{"formula": "Al2SeS", "case": "free-standing 2D crystal, biaxial in-plane strain ε = +2%", "xc": "DFT-LDA", "hole eff. mass (directional harmonic avg.) [m₀]": 2.381, "energy relative to the unstrained structure [meV atom⁻¹]": 6.674, "average in-plane stress (tensile positive) [N/m]": 1.950}
{"formula": "cubic strontium zirconium oxide", "sg": "#221", "case": "under 2.5 GPa pressure", "xc": "GGA-PBEsol", "remark": "doubtful", "hole eff. mass (directional harmonic avg.) [m₀]": 1.201}